Calculated properties

HSE06 predicts that the (010) surface of ScRh6Ga5 [Cmmm] (19.2 Å film) has a calculated band-gap energy of 0.00 eV. GW (G₀W₀@HSE06) predicts that Sb₆Se₆Te₂S [Cm, no. 8] has a calculated band-gap energy of 0.53 eV. HSE06 gives a (001) film of Ag₄Cu₅ (around 12 Å thick, {531} surface in the parent cubic setting) a calculated band-gap energy of 0.00 eV. HSE06 gives the (101̄0) face of LaScNiP₂ [P6₃mc, no. 186] (10.4 Å slab) a calculated band-gap energy of 0.00 eV. HSE06 gives Mg₃Au₂Zn₂ [Cmmm, no. 65] a calculated band-gap energy of 0.00 eV. r²SCAN predicts that the (11-20) surface of BaAgSi [P63/mmc] (10.9 Å film) has a calculated band-gap energy of 0.00 eV. HISS gives a sheet of indium(III) sulfide [Pbam, no. 55] (1-layer slab) a calculated band-gap energy of 3.33 eV. As measured, bulk In2S3 (β, I41/amd) has a band gap of 2.0 eV. HSE06 predicts that the (010) face of YWO₄ [Cmmm, no. 65] (13.8 Å slab) has a calculated band-gap energy of 0.00 eV. HSE06 predicts that the (100) face of copper(II) hexafluorozirconate [C2/m, no. 12] (8.6 Å slab) has a calculated band-gap energy of 3.15 eV. HSE06 gives a (010) film of RbAg₂Cl₃ (thickness ≈ 8 Å, indices referred to the ordered cell) a calculated band-gap energy of 3.58 eV. HSE06 gives a (100) film of Ni₂AuGa (thickness ≈ 9 Å, indices referred to the ordered cell) a calculated band-gap energy of 0.00 eV. HSE12 gives Y₂ScAlO₆ [P2₁/c, no. 14] a calculated band-gap energy of 6.88 eV.